Computed values

When O$_8$PbZr$_3$ in I$\bar{4}$2m is calculated with HSE06, the cell parameter a is 5.121 Å and the c lattice constant is 10.62 Å.
When AgAuPdSn$_2$ in P3m1 is calculated with r²SCAN, the cell parameter a is 4.541 Å, the c lattice constant is 5.775 Å, the theoretical density is 10.44 g/cm3, the average distance from each atom to its closest neighbor is 2.747 Å and the avg. distance from Sn to its 6 NNs is 2.843 Å.
We ran r²SCAN on ScGe3 in P63/mmc and found that its cell parameter a is 5.682 Å, its c lattice constant is 5.264 Å, its theoretical density is 5.932 g/cm3, its average distance from each atom to its closest neighbor is 2.804 Å and its avg. distance from Ge to its 12 NNs is 2.969 Å.
We ran r²SCAN on a Ni_Hg center in SnHgCu2Te4 in I-42m, no. 121 (substituted fraction x = 1/4) and found that its cell parameter a is 6.185 Å, its c lattice constant is 12.31 Å and its avg. dopant–NN distance (4 neighbors) is 2.498 Å.
We ran r²SCAN on Sn substituting for Pd in PdAl2 in Fm-3m (1 in 16) and found that its cell parameter a is 5.935 Å, its avg. dopant–NN distance (8 neighbors) is 2.784 Å and its relative change in volume per atom is 1.671 %.
We ran r²SCAN on a carbon atom occupying an oxygen lattice site in NiO$_2$Te in R$\bar{3}$m (1 in every 16 substituted) and found that its cell parameter a is 3.132 Å, its c lattice constant is 18.57 Å, its avg. dopant–NN distance (4 neighbors) is 2.030 Å and its relative change in volume per atom is -0.441 %.
When an iron atom occupying a rhodium lattice site (next to 3 Pt, 6 Rh and 3 Ru) in Pt$_5$Rh$_2$Ru$_7$ in P3m1 (x_Fe = 25%) is calculated with r²SCAN, the cell parameter a is 2.723 Å, the c lattice constant is 30.91 Å, the avg. dopant–NN distance (12 neighbors) is 2.668 Å and the relative change in volume per atom is -0.332 %.
In the lab, KLiSO4 (P63) shows a = 5.14, c = 8.62 Å (H1_4). We ran r²SCAN on hexagonal lithium potassium sulphate and found that its cell parameter a is 5.111 Å and its c lattice constant is 8.709 Å.